First-principles data

With LDA, we obtain for ZrSn2S4Se2 (P3m1) (at 2 GPa) a calculated minimum direct energy gap of 1.035 eV.
With sX-LDA, we obtain for InSbS3 (C2/m, No. 12) a calculated minimum direct energy gap of 1.531 eV.
Calculations on ordered Sn0.5Si0.5PbO4 (Immm, No. 71) (lattice parameters set to SnGe2SiO8 values) with HSE06 yield a calculated minimum direct energy gap of 3.866 eV.
With sX-LDA, we obtain for InAsS3 (C2/m, No. 12) (lattice parameters set to InSbS3 values) a calculated minimum direct energy gap of 1.398 eV.
With DD-r2SCANH, we obtain for BaCa2O3 (Immm, No. 71) a calculated minimum direct energy gap of 5.397 eV.
Calculations on Cs2SnHgBr6 (R-3, No. 148) (biaxially strained by +3.6% in the (0001) plane) with vdW-DF yield a calculated minimum direct energy gap of 1.455 eV.
With evGW@r2SCAN, we obtain for Sn2Be2SSe3 (P3m1) a calculated minimum direct energy gap of 1.180 eV.
Calculations on RbLi2TeF (P4/mmm, No. 123) with SCAN yield a calculated minimum direct energy gap of 2.176 eV.
With rev-vdW-DF2, we obtain for Sr2Ca2SbBiO (I4mm) a calculated minimum direct energy gap of 0.818 eV.
Calculations on LiVTe2 (P63/mmc, No. 194) (biaxially strained by +1% in the (0001) plane) with B1WC yield a calculated minimum direct energy gap of 1.096 eV, an E_strain of 1.406 meV per atom and a mean biaxial stress (tension positive) of 1.268 GPa.
Calculations on ScIn2S4Br (C2/m, No. 12) (lattice parameters set to ScBi2S4Br values) with HSE06 yield a calculated minimum direct energy gap of 1.274 eV.
Calculations on YLiSTe (R-3m) with HSE12 yield a calculated minimum direct energy gap of 3.515 eV, a harmonic average of the effective mass of holes over crystal directions of 0.611 m_e, a Hill-averaged shear modulus GH of 20.89 GPa, a polycrystalline Young's modulus (Hill) of 54.99 GPa, an elastic stiffness c11 of 76.10 GPa and an elastic stiffness c12 of 44.23 GPa.